{"formula": "InSc2AlN4 (indium scandium aluminum nitride)", "sg": "P-4m2", "case": "neutral missing nitrogen atom (next to 2 In and 2 Sc), 32-site supercell", "xc": "PBEsol", "remark": "doubtful", "net spin moment of the cell [μB]": 0.498, "largest spin moment on one atom [μB]": 0.067}
{"formula": "Br1 Cl3 Li4", "sg": "C2/m", "case": "(0 1 0)-oriented surface, thickness t = 9.1 Å", "xc": "PBEsol", "ionization energy [eV]": 6.40}
{"formula": "Sc4AlN5 (scandium aluminum nitride)", "sg": "Immm", "case": "(0 1 0)-oriented surface, thickness t = 6.6 Å", "xc": "HSEsol", "electron affinity [eV]": 2.78}
{"formula": "Si3CGe2", "sg": "P3m1", "case": "neutral C vacancy, 24-atom cell, from the pure elements", "xc": "PBEsol", "remark": "doubtful", "defect formation energy [eV]": -1.36}
{"formula": "rock-salt MgS", "sg": "Fm-3m", "case": "(001) surface, 5.2 Å film", "xc": "RPBE+D3", "ionization energy [eV]": 5.67}
{"formula": "hP12-WB2", "sg": "P63/mmc", "case": "Cl substituting for B (site 2 of 3), 1 in 32", "xc": "PET-MAD-S 1.6 (machine-learned potential)", "substitution energy [eV]": 7.90}
{"formula": "α-quartz germanium(IV) oxide", "sg": "P3_121", "case": "(0001)-oriented surface, thickness t = 9.6 Å", "xc": "PBE", "mean distance to the nearest neighbour [Å]": 1.770, "distance between the film's outermost nuclei [Å]": 7.192, "shortest distance between two atoms [Å]": 1.763}
{"formula": "NbPbS2 (niobium lead sulfide)", "sg": "P6_3/mmc", "case": "iodine at the sulfur position, 1 out of 16", "xc": "PBE", "density of states within about 0.4 eV of the Fermi level [states/eV per atom]": 0.294}